Computed values

When Sr2Ru3O10(100) deposited on copper dialuminide (211) is calculated with r2SCAN+rVV10, the work of separation is 3.16 J/m², the shortest distance across is 1.73 Å and the contact potential is -0.09 eV.